First-principles data

At the HSE06 on r2SCAN+rVV10 geometries level, α-PbO2-type TiO2 with 2 Y for Ti and 2 F for O in 8 formula units (lowest arrangement found, stress-free, space group Cc) (remark: not checked against measurements; the α-PbO2-type cell is partly reconstructed; the α-PbO2-type cell's phonons weren't tested) shows a calculated E_gap of 4.64 eV. At the optB88-vdW//rev-vdW-DF2 level, the reaction Pt(CH3)2* + H* → Pt(CH3)* + CH4* on Si-terminated PtSi(011) (axes b < a < c) (remark: this method puts whole depositions too far uphill; a pose with a barely broken bond is lower) shows a ΔEr (each adsorbed species calculated separately) of 0.17 eV. At the transition-state theory on ωB97M-V//r2SCAN+rVV10 with a CCSD(T) cluster correction level, the reaction H* + H* → H2(g) (recombinative desorption; both atoms leave one Ge atom) with both atoms from the first of two neighbouring top atoms that aren't dimerised (GeH-H and GeH-H) on hydrogen-terminated Si(001)-2×1 surface (2.36 nm² surface cell) (remark: r2SCAN+rVV10 missed its lab check on barriers) shows a decadic logarithm of the kinetic constant for passing over the barrier, k in s⁻¹, at 400 °C of 0.7, a decadic logarithm of the kinetic constant for passing over the barrier, k in s⁻¹, at 600 °C of 3.7, a decadic logarithm of the kinetic constant for passing over the barrier, k in s⁻¹, at 800 °C of 5.6 and a decadic logarithm of the kinetic constant for passing over the barrier, k in s⁻¹, at 1000 °C of 6.9. According to transition-state theory on r2SCAN+rVV10, the reaction Si-CH3 + H2 → Si-H + CH4 of one molecule with one Si-CH3 bond in methylated silica glass (SiCOH) with equal numbers of methyl groups and Si atoms (simulation cell Si22C22O33H66) (one typical bond, r = 1.84 Å, θ(Si–C–X) = 111°/111°/111°, nearest neighbors of attacked Si: 3 O and 1 C, of leaving C: 3 H and 1 Si) (remark: not checked against measurements; the glass is a bond-switching model; other bonds change too; may be several orders of magnitude too high; no tunnelling or back reaction) has a decadic logarithm of the rate coefficient in s⁻¹ for a molecule in the site neighbouring the bond at 25 °C of -43.0 and a log10 per-bond rate (s⁻¹, equilibrated with 1 bar of gas, 25 °C) of -44.8. According to rev-vdW-DF2//r2SCAN+rVV10, the reaction H2O(g) → O(surface) + H2(g) on NiAl (110) surface, bare before adsorption, with 8.7 × 10¹⁴ O atoms/cm² adsorbed (0.92 nm² surface cell) (remark: r2SCAN+rVV10 missed its lab check; a rebuilt layer, which a real surface needn't reach; r2SCAN+rVV10's magnetism here may be an artefact) has an average reaction energy from zero to this coverage of -1.29 eV. According to r2SCAN+rVV10, rock salt-type Al0.67Sc0.33N:B (4.17% of cations) (zero stress, one Al30Sc16B2N48 special quasirandom structure (SQS)) has an effective number of nearest neighbors of N of 5.0 and an average bond length of N of 2.010 Å. According to r2SCAN+rVV10//rev-vdW-DF2, NH2 adsorbed on the Ru(10-15) surface precovered with 8.9 × 10^14 O atoms/cm² (surface cell area 1.35 nm²) (remark: the same calculation in rev-vdW-DF2 missed its lab check on clean surfaces; the layer rearranges into a higher form than its reference, and a lower one may exist; the search may have missed a lower arrangement of the layer) has an E_f (vs. NH3(g), H2(g)) of -0.57 eV and a change in adsorption energy relative to the clean surface (positive = weaker binding) of 0.80 eV. According to r²SCAN, Si-substituted beta-Ga2O3 (C2/m, Ga-site fraction 1.67%, dopant concentration 6.3×10²⁰ cm⁻³) (dopants: neutral and periodic, site neighbors: 4 O, lattice: undoped r2SCAN, SOC: off) (remark: not checked against measurements) has a number of free electrons donated by each dopant atom of 1. At the transition-state theory on optB88-vdW//r2SCAN+rVV10 level, the reaction O-[C3H9Si]* + HfCp2Cl2 → O-Hf(C5H5)2Cl* + [C3H9Si]Cl (HfCp2Cl2 = dichlorobis(cyclopentadienyl)hafnium) at a full inhibitor layer of (dimethylamino)trimethylsilane (bound by SiMe3(NMe2) + H* → SiC3H9* + C2H7N; 2.5 per nm²), less one molecule per cell, on amorphous HfO2 film surface with an areal OH density of 6.7/nm² (cell footprint 1.19 nm², gas pressure set to 10 Pa) (remark: not checked against measurements; one patch of a glass that a learned potential made; with estimated vibrations) shows a log10 of the site-normalised net rate (s⁻¹) at 150 °C, parallel reactions not considered of -19.9, a log10 of the site-normalised net rate (s⁻¹) at 250 °C, parallel reactions not considered of -15.6 and a log10 of the site-normalised net rate (s⁻¹) at 350 °C, parallel reactions not considered of -13.1. According to LAK with a full core hole on r2SCAN geometries, an O atom (neighbours Zn at 1.89 Å (which has 4 O), Ga at 1.97 Å (4 O), In at 2.37 Å (6 O), In at 2.37 Å (6 O); 1.89 Å from the defect) at an O vacancy (charge 0; the missing O was bonded to 1 In and 2 Ga; nearest metals Ga at 1.6 Å, Ga at 1.8 Å, In at 2.3 Å, Zn at 2.9 Å and Zn at 3.0 Å) in InGaZnO4 in the amorphous phase (1 eV broadening, energies calibrated against the measured ZnO peak) (remark: not checked against measurements; a learned potential made the glass) has an O K-edge XANES peak height (absolute cross section, peak 1 of 3) of 0.95 Mb, a X-ray absorption cross-section σ at the 2nd of 3 O K-edge peaks of 0.62 Mb and an O K-edge XANES peak cross-section (peak 3 of 3) of 0.71 Mb. At the ωB97M-V/SMD//B3LYP-D4 level, the aqueous cleavage of the Si-O bond of Si(OH)3-OCH3 (a cluster model of deposited SiO2) by HF2⁻ (explicit solvation by 3 further H2O, 1 mol dm⁻³ etchant, associative mechanism as an alternative to the lowest route found) (remark: this method missed its lab check) shows a Δ‡G at 25 °C (greatest increase from the reactants or any preceding local minimum) of 57.5 kJ/mol. According to r2SCAN+rVV10//rev-vdW-DF2, the transformation of surface-bound Ta(NH2)I into surface-bound Ta(HI)(NH) on the nitrogen-terminated (10-11) face of epsilon-TaN (remark: the same calculation in rev-vdW-DF2 missed its lab check) has an activation energy from the adsorbed reactant of 2.63 eV. At the transition-state theory on optB88-vdW//r2SCAN+rVV10 level, the reaction Hf(NMe2)4 → C8H23HfN4* + H* (by C-H scission; Hf(NMe2)4 = tetrakis(dimethylamido)hafnium) at a full inhibitor layer of 1,2-ethanedithiol (bound by ethanedithiol → C2H4* + 2 S* + H2; 2.0 per nm²) on bare W(110) slab (cell footprint 1.48 nm², gas pressure set to 10 Pa) (remark: not checked against measurements; assumes that the H is carried off; the inhibitors move aside, over an unknown barrier; with estimated vibrations) shows a log10 of the site-normalised net rate (s⁻¹) at 150 °C, parallel reactions not considered of 3.4, a log10 of the site-normalised net rate (s⁻¹) at 250 °C, parallel reactions not considered of 1.5 and a log10 of the site-normalised net rate (s⁻¹) at 350 °C, parallel reactions not considered of 0.2. At the rev-vdW-DF2 on r2SCAN+rVV10 geometries level, the reaction Si-O + NH3 → Si-NH2 + H-O of one molecule with one Si-O bond in amorphous SiO2 with one OH group per six Si atoms (Si36O75H6 model) (local geometry of one site selected for a low transition state: Si–O 1.64 Å, Si–O–Si 120°, 4 O nearest neighbours at the attacked Si, 2 Si at the leaving O) (remark: barely checked against measurements; the glass is a bond-switching model; probably about 0.2 eV too low, to judge by coupled cluster on molecules) shows a barrier height ΔE‡ relative to the infinitely separated molecule and glass of 0.37 eV and a reaction barrier measured from the molecule's most stable state beside the bond of 0.92 eV. At the B2GP-PLYP-D3(BJ)//ωB97X-D3(BJ) level, the gas-phase dissociative ionization e⁻ + BOF2 → BOF⁺ + F + 2 e⁻ (remark: not checked against measurements) shows a thermodynamic threshold energy at 0 K of 16.11 eV. According to r2SCAN-D4//ωB97X-D3(BJ), the gas-phase dissociative ionization e⁻ + WCp(CO)2 → W(CO)2 + Cp⁺ + 2 e⁻ (remark: not checked against measurements; a ground state's spin is unsure) has a thermodynamic threshold energy at 0 K of 12.83 eV. At the r2SCAN-D4//ωB97X-D3(BJ) level, a reaction intermediate of SiF4 + Al(CH3)2Cl → SiClF3 + Al(CH3)2F (ligand exchange, gas phase) (singlet, both breaking and forming bonds present) (remark: not checked against measurements) shows an enthalpy change from the free reactants at 298 K of 6.7 kJ/mol. According to PBE0-D3(BJ), gaseous Cu(hfac)(OH2) (hfac: hexafluoroacetylacetonato) has a smallest Cu-O interatomic distance, central atom to ligand of 1.855 Å, a longest Cu-O bond length, centre to ligand of 2.152 Å, an IAO charge on the central Cu of 0.69 e and a net Bader charge on the Cu center of 0.71 e. According to r2SCAN+rVV10, GaMe3 adsorbed on hydroxylated bixbyite Y2O3(111), with 3.1 bridging OH per nm² (intact molecule, surface coverage 0.52 nm^-2) has a Q_Bader(adsorbate), net of -0.15 e and a vacuum energy level shift on adsorption of 0.39 eV. At the CCSD(T)//PBE0-D3(BJ) level, the gas-phase reaction CH3C(CH3)C(CH3)CH3 → dmbd + H2 (dmbd: 2,3-dimethylbutadiene) (remark: not checked against measurements) shows a molar reaction enthalpy at 298 K of 109.6 kJ/mol. According to r2SCAN-D4//ωB97X-D3(BJ), the reactant complex of the gas-phase reaction Si(OCH3)3(CH2CH2CH3) + cyclo[NHSiH2NHSiH2] → Si(OCH3)2(CH2CH2CH3)(cyclo[NSiH2NHSiH2]) + CH3OH (singlet; second reactant: a molecular model of a silazane ring of two Si; surface modeled: silicon nitride) (remark: not checked against measurements; a structure keeps a stray imaginary mode) has an enthalpy change from the free reactants at 298 K of -29.5 kJ/mol. At the LDA level, antipolar orthorhombic (Pbca) HfO2 co-doped with 6.25 cat.% Ca and 6.25 cat.% Mo (zero stress, one Hf28Ca2Mo2O64 special quasirandom structure (SQS)) (remark: not checked against measurements) shows a smallest pseudocubic lattice constant of 4.955 Å, a bpc (apc ≤ bpc ≤ cpc) of 5.012 Å and a max(apc, bpc, cpc) of 5.174 Å. At the r2SCAN+rVV10//rev-vdW-DF2 level, MoOCl4 on Mo(321) (remark: the same calculation in rev-vdW-DF2 missed its lab check on binding energies) shows an adsorption free energy in the harmonic approximation at 200 °C and 10 Pa of -6.21 eV, an adsorption free energy in the harmonic approximation at 300 °C and 10 Pa of -5.93 eV and an adsorption free energy in the harmonic approximation at 400 °C and 10 Pa of -5.65 eV. At the r2SCAN ΔSCF level, a C–C defect pair (C_O–C_O) in monoclinic zirconium dioxide (P2_1/c, No. 14) (charge +2, on the O site with 3 Zr at 2.05 to 2.16 Å, atom: C with 1 C at 1.25 Å and 3 Zr at 2.36 to 2.75 Å, part of the defect) (remark: such values missed their lab check) shows a C 1s initial-state CLS vs. C_i (q = +4) of -6.99 eV.